Computed values

- baddeleyite (zirconium dioxide), complex of F at the O position and interstitial F (F_O–F_i), ground-state structure at each charge state q: HSE06 (remark: the supercell may bias an open shell's anisotropy; not checked against measurements) slope of the formation energy with tensile biaxial strain in the (001) plane (charge -1, Fermi level at the valence band top) -45 meV/%, slope of the formation energy with tensile strain under uniaxial stress along [100] (charge -1, Fermi level at the valence band top) 5 meV/%
- sapphire (aluminum oxide), complex of N at the O position and interstitial Cu (N_O–Cu_i), ground-state structure at each charge state q: HSE06 (remark: the supercell may bias an open shell's anisotropy; not checked against measurements) slope of the formation energy with tensile biaxial strain in the (001) plane (charge +2, Fermi level at the valence band top) 4 meV/%, slope of the formation energy with tensile strain under uniaxial stress along [100] (charge +2, Fermi level at the valence band top, minimum over orientations) -3 meV/%, slope of the formation energy with tensile strain under uniaxial stress along [100] (charge +2, Fermi level at the valence band top, maximum over orientations) 9 meV/%
- hexagonal lanthana (No. 164), Mn at the La position (Mn_La), ground-state structure at each charge state q: HSE06 (remark: the supercell may bias an open shell's anisotropy; not checked against measurements) slope of the formation energy with tensile biaxial strain in the (001) plane (charge -1, Fermi level at the valence band top) 75 meV/%, slope of the formation energy with tensile strain under uniaxial stress along [100] (charge -1, Fermi level at the valence band top, minimum over orientations) 11 meV/%, slope of the formation energy with tensile strain under uniaxial stress along [100] (charge -1, Fermi level at the valence band top, maximum over orientations) 13 meV/%
- beta-silicon nitride, C at the N position (C_N), ground-state structure at each charge state q: r2SCAN (remark: the supercell may bias an open shell's anisotropy; not checked against measurements) slope of the formation energy with tensile biaxial strain in the (001) plane (charge 0) -179 meV/%, slope of the formation energy with tensile strain under uniaxial stress along [100] (charge 0) -52 meV/%